First-principles data

LiTiO2 (P4/mmm) by DFT (PBE) => volume 9 Å³/atom
orthorhombic NaAg2BiTe4 (Fmm2) by DFT-LDA => volume 35 Å³/atom
monoclinic TiVO4 (Cm) by PET-OMat-S (machine-learned potential) => volume 12 Å³/atom
orthorhombic Hf3N2O3 (Cmcm) by r²SCAN+rVV10 => volume 14 Å³/atom